[r²SCAN] TaN (P-62m): density = 14.25 g/cm^3, E_compound − E_competing phases = -108 meV/atom, cohesive energy Ec = 7.73 eV/atom, total density of states (TDOS) at EF = 0.08 per eV per atom [experimental value: density = 14.36 g/cm³ (hexagonal, theoretical (X-ray) density), cohesive energy = 7.8 eV per atom (hexagonal, atomization enthalpy at 298 K, thermochemical cycle)]
[r²SCAN] SrAgSF (#129): magnetization M = 0.0 μB per atom
[r²SCAN] Fe2Co13 (P-1): bulk modulus B0 = 205 GPa
[HSE06] Cu₂SnSeS₂ (#36): calculated smallest valence-to-conduction band separation at the same k-point = 0.61 eV, calculated SOC-corrected band gap = 0.61 eV
[HSE06, with r2SCAN's spin-orbit correction] half-Heusler TiPtSn: calculated energy gap of the cell's light-absorbing material = 1.22 eV
[r²SCAN] Ti₄PdZn (#123): mean atomic volume = 16 Å^3/atom
[diffusion Monte Carlo on cohesion (with LDA's fixed nodes)] beta-SiB₃: DMC cohesive energy = 5.718 eV/atom
[evGW0] P₂Cl₄ (#14): calculated energy gap = 4.2 eV
[r²SCAN] MnFeCo2 (P4/mmm): r²SCAN-calculated μ_0M_s = 2.30 T
[r²SCAN] Mn₃FeSi₄ (#146): largest atomic magnetic moment = 2.11 μB, net magnetization = 0.91 T, magnitude of the spin polarisation of the Fermi-level density of states = 53 %, ferromagnetic stabilization energy relative to the lowest competing magnetic order = 55 meV per magnetic atom
[diffusion Monte Carlo on cohesion (with LDA's fixed nodes)] alpha-SrCN₂ (#62): DMC cohesive energy = 5.64 eV/atom
[r2SCAN+rVV10] KAg₂Cl₃ (#164): bulk modulus B0 = 40 GPa
[HSE06] Mg₄TeSe₃ (#166): calculated smallest valence-to-conduction band separation at the same k-point = 2.10 eV
[a photovoltaic cell's simulation (drift-diffusion, with G0W0's gap and AMSET on r2SCAN's bands)] CdAlSbTe (#160), light: lamp, lifetime: 1, gap: G0W0, bands: semilocal: PV cell efficiency (lamp illumination) = 30.4 %, open-circuit photovoltage under lamp light = 0.84 V, Isc per watt of incident lamp light = 458 mA/W, PV cell fill factor in lamplight = 79 %
[r2SCAN+rVV10] LaSnBi (#129), (112) slab: electron work function = 3.9 eV
[r²SCAN] Pd₈In (#139): bulk modulus B0 = 176 GPa